Simulation summary

We ran DFT-r2SCAN on interstitial chlorine (Cl_i) diffusion in gold in Fm-3m, No. 225 (at the highest saddle for diffusion in three dimensions, Cl next to 7 Au) and found that its shortest Cl-Au interatomic distance is 2.42 Å, its distance from Cl to the nearest ideal Au lattice site is 1.75 Å and its site-to-site distance d for the Cl jump is 1.79 Å.
We ran DFT-HSE06 on rhodium at the zirconium position in m-zirconium dioxide (with the pure elements as reservoirs) (remark: an unsure finite-size correction; a hybrid suits this metal reservoir poorly; not checked against measurements) and found that its formation energy E_f of the defect with charge -5 for a Fermi level at the top of the valence band is 30.23 eV.